CdHgS₂ in P3m1, No. 156 by DFT-PBE → calculated band gap 0.27 eV
Cd₄Se₃Te in P3m1, No. 156, (0001)-plane biaxial strain: +2.4%, cell clamped out of plane by DFT (LDA) (remark: doubtful: the gap is so narrow that the bands may be crossed or inverted) → calculated band gap 0.06 eV
B₂GaN₂P in P3m1, No. 156, at 5 GPa by DFT-PBEsol → calculated band gap 0.51 eV
AsAuO₂ in R3̄m, No. 166 by DFT-PBE → calculated band gap 0.30 eV
In₃NiPd in P3m1, No. 156, under uniaxial strain of +1.5% in the [112̄0] direction, other dimensions fixed by DFT-PBE → calculated band gap 0.00 eV
ZnO (zinc(II) oxide) in P4/mmm, No. 123, (001) biaxial strain, ε = -3% by DFT-r2SCAN (remark: doubtful: the gap is so narrow that the bands may be crossed or inverted) → calculated band gap 0.14 eV [expt.: unstrained ZnO (P63mc): band gap = 3.2 eV (bulk)]
Al₅As₂P₃ in R3m, No. 160 by DFT-HSE06 → calculated band gap 2.07 eV
Sc5In2N7 in C2/m, -2.25% biaxial strain in the (001) plane by SCAN → calculated band gap 1.15 eV
Ca₂IP in R3̄m, No. 166, +2.4% axial strain in the [112̄0] direction by HSE06@PBE → calculated band gap 2.59 eV
Cu2CdSnO4 in P-3m1, +1.2% shear strain between [1-100] and [11-20] by DFT-PBEsol → calculated band gap 0.00 eV
Cs₂F₆MoTl in Fm3̄m, No. 225 by DFT-PBE → calculated band gap 1.80 eV
In₂SeTe in P6̄m2, No. 187 by DFT-HSE06 → calculated band gap 0.70 eV
CdHg₂Te₃ in P3m1, No. 156 by DFT-PBEsol → calculated band gap 0.00 eV
2H-silicon carbide, (101̄0)-plane biaxial strain: +1.6%, cell clamped out of plane by GFN1-xTB (tight binding) → calculated band gap 2.64 eV [expt.: unstrained SiC (2H, P63mc): band gap = 3.33 eV (indirect, exciton gap)]
Na₃VO₄ (trisodium vanadate) in I4̄2m, No. 121 by DFT (LDA) → calculated band gap 3.91 eV
inverse perovskite Ca₃OPb, +2% axial strain in the [110] direction by PBEsol0 → calculated band gap 0.39 eV